Calculated properties

Mo₂P₃ in C2/m by r²SCAN -> average nearest-neighbor distance around P (CN = 4) 2.434 Å
GaAl₃AsP₂Bi in Cm by HSE -> average nearest-neighbor distance around P (CN = 4) 2.420 Å, average nearest-neighbor distance around As (CN = 4) 2.482 Å
Ga₃Al₂N₂P₃ in Cm by r²SCAN -> average nearest-neighbor distance around P (CN = 4) 2.325 Å
Sc₂V₂As₃PO₁₆ in Cm by r²SCAN -> average nearest-neighbor distance around P (CN = 4) 1.545 Å, average nearest-neighbor distance around As (CN = 4) 1.697 Å
AgAl3AsPTe2 in I212121 by HSE -> average nearest-neighbor distance around P (CN = 4) 2.412 Å
Zn2Sn2As2PSb in P1 by r²SCAN -> average nearest-neighbor distance around P (CN = 4) 2.455 Å